Computed values

reaction Al(CH3CH(CH2)CH3)2(Me-amd)* → Al(CH3CH(CH2)CH3)2* + Me-amd* on Al-terminated NiAl(100), Me-amd: N,N'-dimethylacetamidinate by rev-vdW-DF2 -> Al–N distance in the transition state, breaking bond 3.51 Å, absolute value of the transition-state imaginary frequency, frozen slab 32 cm-1, ΔE$_{ZPE}$‡ for the forward reaction -0.08 eV
N(CH$_3$)$_2$ elimination from surface-bound Al(N(CH$_3$)$_2$)3I, giving adsorbed Al(N(CH$_3$)$_2$)2I and adsorbed N(CH$_3$)$_2$, on Al-terminated D023 ZrAl$_3$(110) by rev-vdW-DF2 -> Al–N distance in the transition state, breaking bond 2.73 Å, absolute value of the transition-state imaginary frequency, frozen slab 69 cm-1, net charge on the adsorbate at the saddle point (Bader partitioning) -1.65 e, ΔE$_{ZPE}$‡ for the forward reaction -0.03 eV
reaction AlH2(N(CH3)3)* → AlH2* + N(CH3)3* on Al/Cu-terminated θ-CuAl2(101) by rev-vdW-DF2 -> Al–N distance in the transition state, breaking bond 3.60 Å, absolute value of the transition-state imaginary frequency, frozen slab 38 cm-1, net charge on the adsorbate at the saddle point (Bader partitioning) 0.04 e, ΔE$_{ZPE}$‡ for the forward reaction -0.09 eV
reaction Al(iPr-amd)I* → AlI* + iPr-amd* on Al-terminated Ni2Al3(10-11), iPr-amd: N,N'-diisopropylacetamidinate by rev-vdW-DF2 -> Al–N distance in the transition state, breaking bond 2.79 Å, absolute value of the transition-state imaginary frequency, frozen slab 88 cm-1, net charge on the adsorbate at the saddle point (Bader partitioning) -1.48 e, ΔE$_{ZPE}$‡ for the forward reaction 0.02 eV